At the r2SCAN level, tetragonal Sr$_{2}$Zn$_{4}$InGa$_{3}$ [P-4m2] shows an interband ε2 (3 eV) of 16 and an interband ε2 (5 eV) of 4.5.
According to r2SCAN, orthorhombic TaNbZn [Cmme] has an interband ε2 (0.5 eV) of 100, an interband ε2 (0.75 eV) of 80, an interband ε2 (1 eV) of 51, an interband ε2 (1.25 eV) of 30, an interband ε2 (1.5 eV) of 24 and an interband ε2 (2 eV) of 23.
At the r2SCAN level, BaPt2P2 [I4/mmm] shows an interband ε2 (0.5 eV) of 31, an interband ε2 (0.75 eV) of 17, an interband ε2 (1 eV) of 12, an interband ε2 (1.25 eV) of 9.5, an interband ε2 (1.5 eV) of 21 and an interband ε2 (2 eV) of 12.
According to r2SCAN, tetragonal HfTiAl$_{6}$ [P4/mmm] has an interband ε2 (0.5 eV) of 51, an interband ε2 (0.75 eV) of 41, an interband ε2 (1 eV) of 22, an interband ε2 (1.25 eV) of 15, an interband ε2 (1.5 eV) of 12 and an interband ε2 (2 eV) of 13.
At the r2SCAN level, tetragonal Mn$_{2}$Fe$_{3}$ [P4/mmm] shows an interband ε2 (0.5 eV) of 111, an interband ε2 (0.75 eV) of 75, an interband ε2 (1 eV) of 46, an interband ε2 (1.25 eV) of 40, an interband ε2 (1.5 eV) of 33 and an interband ε2 (2 eV) of 28.
At the r2SCAN level, FePt [C2/m] shows an interband ε2 (3 eV) of 16 and an interband ε2 (5 eV) of 7.1.
At the r2SCAN level, tetragonal Nb$_{8}$W [I4/mmm] shows an interband ε2 (3 eV) of 19 and an interband ε2 (5 eV) of 23.
According to r2SCAN, tetragonal MgIr$_{2}$Sn [P4/mmm] has an interband ε2 (3 eV) of 12 and an interband ε2 (5 eV) of 8.1.